DFT results

Q: What does PBE0-D3(BJ) give for gaseous Ru(mmp)2 (mmp: 1-methoxy-2-methyl-2-propoxo)?
A: The energy of the broken-symmetry singlet relative to the triplet is 16.4 kJ/mol.

Task: estimate the RPBE at r2SCAN's lattice result for B on Si's site next to interstitial C in diamond cubic Si in Fd-3m (charge +1, C3v symmetry) (remark: the structure may be metastable in r2SCAN).
Answer: d(B–C) at the defect (64-atom host supercell, 1 k-point) 1.433 angstrom

Q: What does ωB97M-V//r2SCAN+rVV10 give for the reaction O-H* + ZrCp(NMe2)3 → O-Zr(C5H5)(NMe2)2* + HNMe2 (first ligand exchange) on hydroxylated monoclinic ZrO2(001), with 7.5 bridging OH per nm² (1.07 nm² cell) (remark: r2SCAN+rVV10 missed its lab check on barriers; includes a rearrangement after desorption)?
A: The maximum uphill energy along the full pathway through desorption, from any state to any later one is 0.20 eV.

Q: What does optB88-vdW//r2SCAN+rVV10 give for the reaction Ru(tmm)(CO)3 → C7H5O3Ru* + H* (by C-H scission; Ru(tmm)(CO)3 = tricarbonyl(trimethylenemethane)ruthenium) at a full inhibitor layer of butanethiol (bound by BuSH → C4H9* + S* + ½ H2; 2.7 per nm²), less one molecule per cell, on bare W(110) (1.48 nm² cell) (remark: not checked against measurements; a lower path may exist; other bonds change too; the inhibitors move aside, over an unknown barrier; the top may be a constrained point on the way into the layer)?
A: The E<sub>TS</sub> relative to the separated reactants is -1.18 eV and the ΔE<sub>TS</sub> = E<sub>TS</sub>(with inhibitor) − E<sub>TS</sub>(without inhibitor), best site on each surface is 3.41 eV.

Task: estimate the r2SCAN+rVV10 result for AlN(0001) with a mixed termination of 75% Al–NH<sub>2</sub> and 25% Al–NH<sub>3</sub>, after Cl replaces 3.0 × 10¹⁴ NH<sub>2</sub> per cm² (1.00 nm² cell) (remark: the polar slab has an unscreened field).
Answer: vacuum level shift relative to the unmodified surface, referenced to the electrostatic potential deep in the slab 0.97 eV

Q: What does r2SCAN+rVV10 give for an Al atom (in CH3Al; bonded to C, and to 2 O of the surface) of the adsorbed product of the step AlMe2* → AlMe* + Me* (earlier: AlMe3 monomer dissociates at its bond to Me) on InGaZnO<sub>4</sub> (amorphous, bare surface) (coverage 0.86 per nm²) (remark: one small patch, and a learned potential made the glass; the product may have lower forms)?
A: The d_Al-C is 1.94 angstrom, the d<sub>min</sub>(Al_ads–O_surf) is 1.69 angstrom, the maximum Al–O bond distance to the substrate is 1.72 angstrom and the vertical offset Δz from the highest non-H atom of the pre-adsorption surface is -0.3 angstrom.

Task: estimate the DFT-HSE06 result for the point defect Cr<sub>i</sub> in cubic BAs (with the pure elements as reservoirs) (remark: a lower state may be missing; a hybrid suits this metal reservoir poorly; not checked against measurements).
Answer: defect formation energy E^f for a mid-gap Fermi level 4.20 eV, most stable charge state with the Fermi level at midgap 1 e, formation energy (charge +2, Fermi level at VBM) 3.27 eV, formation energy (charge +1, Fermi level at VBM) 3.28 eV and formation energy (charge 0, Fermi level at VBM) 4.34 eV

Q: What does r2SCAN+rVV10 give for a free-standing (110) slab of polar orthorhombic (Pca21) HfO<sub>2</sub> with 8 cation layers (polar axis c, with 1 × (O replaced by NH) on each face per 36 Å² cell) (remark: not checked against measurements)?
A: The mean QTAIM charge of the cations in cation plane 1 from the surface (top and bottom averaged) is 2.55 e, the mean QTAIM charge of the cations in cation plane 2 from the surface (top and bottom averaged) is 2.63 e, the mean QTAIM charge of the cations in cation plane 3 from the surface (top and bottom averaged) is 2.66 e and the mean QTAIM charge of the cations in cation plane 4 from the surface (top and bottom averaged) is 2.66 e.

Task: estimate the DFT-r2SCAN result for Al at the (11-22)[1-100] symmetric tilt grain boundary of hcp Ru (substituting on the most open Ru site, one solute atom per 0.95 nm²) (remark: this method missed its lab check).
Answer: solute binding energy relative to a substitutional site in bulk Ru, negative if bound -0.31 eV

Q: What does r2SCAN+rVV10 give for the point defect Ce<sub>Mo</sub> in 2H-MoS<sub>2</sub>?
A: The Bader charge of the Ce atom in charge state -1 is 1.62 e and the Bader charge of the Ce atom in charge state -2 is 1.59 e.

Q: What does r2SCAN+rVV10+SOC give for Nb on W's site in free-standing monolayer WS2 (2H) under 2% biaxial tension (remark: such values missed their lab check)?
A: The (+1/0) defect level above the top of the valence band is -0.29 eV, the (+1/0) defect level below the bottom of the conduction band is 1.71 eV, the charge-state transition energy E(+1/0) on the absolute vacuum scale is -6.08 eV, the (0/-1) defect level above the top of the valence band is 0.50 eV, the (0/-1) defect level below the bottom of the conduction band is 0.93 eV and the charge-state transition energy E(0/-1) on the absolute vacuum scale is -5.29 eV.

Task: estimate the r2SCAN-D4//ωB97X-D3(BJ) result for the reactant complex of the gas-phase reaction MoO2Br2 + Si(OCH3)(OSiH3)3 → MoO2(OSi(OSiH3)3)Br + CH3Br (singlet; second reactant: a molecular model of a methoxy group; surface modeled: silica) (remark: not checked against measurements).
Answer: enthalpy change from the free reactants at 298 K -39.9 kJ/mol

Task: estimate the r2SCAN with semicore states result for an O atom (bonded to 2 In and 2 Zn at 1.95 to 2.22 Å) in a-InGaZnO (In:Ga:Zn = 3:1:2) (defect-free, quenched sample 6) (remark: such values missed their lab check; a learned potential made the glass; the sign means little, as η is near 1).
Answer: ¹⁷O quadrupole coupling constant (C_Q) 1.60 MHz

Task: estimate the rev-vdW-DF2//r2SCAN+rVV10 result for the etch step HF(g) → F (on 1 Pt) + H (on 1 Pt) (HF breaking its H-F bond) on clean Pt(111) (1.07 nm² cell) (remark: not checked against measurements; its electronic state is in doubt).
Answer: E<sub>ads</sub> of the reactant prior to reaction (more negative = stronger binding) -0.15 eV and ΔE<sub>rxn</sub> (separated reactants → product) 0.38 eV

Q: What does RPBE give for the Si surface vacancy on R-3m CaSi<sub>2</sub>(11-20) with Ca/Si termination (top atoms shifted to the lowest form found in the cut's own cell) (remark: the same calculation in r2SCAN missed its lab check on pure metals' adatoms; uses lower magnetic states in which it wasn't relaxed; this form of the face wouldn't be stable in equilibrium; the path runs obliquely to this direction)?
A: The diffusion barrier E<sub>m</sub> along [1-10] is 1.58 eV and the migration energy E<sub>m</sub> for motion across [1-10] is 1.58 eV.

Q: What does PBE0-D3(BJ) give for the gas-phase reaction Mo(Me-amd)3 + H2 → MoH(Me-amd)2 + HMe-amd (Me-amd: N,N'-dimethylacetamidinato) (remark: not checked against measurements)?
A: The ΔH_298K for the reaction is 124.8 kJ/mol and the ΔS<sub>rxn</sub> at 298 K and 1 bar is 55 J/(mol K).

Q: What does DD-r2SCAN give for Cu on Ga's site in zinc-blende GaP in F-43m (in its lowest form at each charge) (remark: not checked against measurements)?
A: The relaxation volume at charge -2, Fermi level at the top of the valence band is -5.0 Å³, the trace of the relaxation volume tensor for q = -2, E<sub>F</sub> at the CBM is 0.7 Å³, the linear strain dependence of the formation energy under in-plane biaxial tension on (001), defect charge -2, Fermi level pinned at the valence band edge is 33 meV/% and the strain derivative of the defect formation energy under uniaxial tension along [110], charge state -2, Fermi level at the VBM is 16 meV/%.

Task: estimate the ωB97M-V//ωB97X-D3(BJ) result for gaseous PCl2 (name: phosphorus dichloride).
Answer: P 3p component of the MO hosting the attached electron after geometry relaxation of the anion 83 %, Cl 3p component of the MO hosting the attached electron after geometry relaxation of the anion 15 % and RMS radius of the excess-electron orbital in the relaxed anion 1.7 angstrom

Task: estimate the harmonic transition-state theory on r2SCAN+rVV10//rev-vdW-DF2 result for TiI₄(ads) + AlCl₃(ads) → AlCl₃I(ads) + TiI₃(ads) on Al-terminated γ-TiAl(110) (remark: the same calculation in rev-vdW-DF2 missed its lab check on barriers; the energy of spin polarization is rev-vdW-DF2's; DFT didn't follow the whole path; the slab's lower magnetic state isn't used).
Answer: log10 of the reverse rate constant in s⁻¹ at 300 °C, per site at unit coverages 3.4

Q: What does rev-vdW-DF2 give for the reaction Ir(EtCp)* + O* → Ir* + cyclo[C(CH2CH3)(O)CHCHCHCH]* on Ir(111) (remark: this method puts whole depositions too far uphill)?
A: The reaction energy for separately adsorbed reactants and products is 1.10 eV.

Task: estimate the DFT-r2SCAN result for a free-standing 1.88 nm thick (110) film of CoSi2 in Fm-3m (10 atomic layers, 300 K, current along [1-10]) (remark: not checked against measurements).
Answer: ballistic electrical conductance per unit transverse length 16.0 G₀/nm, ballistic conductance per unit area 0.659 ×10¹⁵ S/m², ballistic G/A as a fraction of the bulk value 0.825 and conductivity ratio σ/σ<sub>bulk</sub> assuming equal, constant relaxation times 0.707

Task: estimate the B2GP-PLYP-D3(BJ)//ωB97X-D3(BJ) result for the ionizing collision of an electron with a free ZrH<sub>2</sub>F molecule producing ZrHF + H⁺ + 2e (remark: not checked against measurements).
Answer: thermodynamic threshold energy at 0 K 16.69 eV

Task: estimate the scalar-relativistic MP2 result for a pair of neutral Al and Mo atoms in vacuum (lowest electronic state found, classical scattering by the repulsive part of the potential, by centre-of-mass energy) (remark: not checked against measurements).
Answer: momentum-transfer cross section at 100 eV 3.72 Å²

Q: What does DFT-HSE06 give for the point defect Pt<sub>i</sub> in zinc-blende Si<sub>0.5</sub>Ge<sub>0.5</sub> (an ordered alloy, in the lowest form on its migration path) (remark: not checked against measurements)?
A: The V<sub>rel</sub> (q = 0) is 15.0 Å³.

Task: estimate the r2SCAN+rVV10 result for NaCl-type AlN with beryllium substituting for 6.25% of the cations and charge-balancing vacancies at 2.08% of the nitrogen positions (stress-free, one quasi-random Al45Be3N47 cell) (remark: not checked against measurements).
Answer: a-axis lattice parameter 4.029 angstrom

Task: estimate the DD-RSH-CAM result for the point defect Zn<sub>i</sub> in N2 O1 Si2 in Cmc2<sub>1</sub>, no. 36 (remark: a lower state may be missing; a further charge may be stable; this method missed its lab check).
Answer: maximum stable charge state, q<sub>max</sub> 2 e

Q: What does rev-vdW-DF2 give for the surface reaction MoH(ads) + H(ads) → Mo(ads) + H<sub>2</sub>(ads) on Mo(110) (remark: this method puts whole depositions too far uphill)?
A: The reaction energy for separately adsorbed reactants and products is 0.84 eV.

Task: estimate the rev-vdW-DF2 on r2SCAN+rVV10 geometries result for Pb (single atom) / free-standing pristine 1L GaS (remark: not checked against measurements; assumes that the spin changes freely).
Answer: trans-sheet penetration energy barrier measured from the as-landed position 2.72 eV

Q: What does DFT-HSE06 give for an O vacancy near the interface of monoclinic HfO2(001) on amorphous SiO2 (6.0 Å into the amorphous SiO2 from interface 1, total charge 0, reaction: Si-Si + H2 → Si-H + H-Si) (remark: one path at one site in one model; an end point may not be fully relaxed; not checked against measurements)?
A: The reverse activation energy is 2.50 eV.

Task: estimate the LAK + Landauer transport result for the ZrN(001)/Cu(111) (rock-salt/fcc) heterostructure (listed from the bottom up, matched at 8:15 surface cells, strained by up to 1.3%, close-packed rows parallel) (remark: the same calculation in r2SCAN missed its lab check on sharp joins of pure metals; an idealized interface).
Answer: area-specific resistance 1.97 fΩ m², avg. electron reflectance as seen from the bottom ZrN side 67.1 %, average reflection probability R for electrons incident from the upper Cu side 69.1 % and Landauer conductance per unit cross-sectional area 0.3454 ×10¹⁵ S/m²

Task: estimate the transition-state theory on rev-vdW-DF2 on r2SCAN+rVV10 geometries result for an individual Se atom on a suspended, defect-free hexagonal bilayer SiO<sub>2</sub> membrane (remark: not checked against measurements; the atom probably desorbs more easily than it passes; rough, by a factor of ten or more; no tunnelling).
Answer: decadic logarithm of the rate coefficient in s⁻¹ for surmounting the through-sheet barrier from the landing site at 25 °C -4.9 and decadic logarithm of the rate coefficient in s⁻¹ for surmounting the through-sheet barrier from the landing site at 400 °C 4.1

Task: estimate the PBEsol on r2SCAN+rVV10 geometries result for tetragonal (P4mm) PbTiO<sub>3</sub>(001) sandwiched between short-circuited Pt(001) electrodes (21 cation planes thick, ending in PbO, fcc Pt strained to fit the film, abrupt single-domain model) (remark: not checked against measurements).
Answer: E<sub>⊥</sub> in the film (normal to the film plane, negative if opposing P) -0.7 MV/cm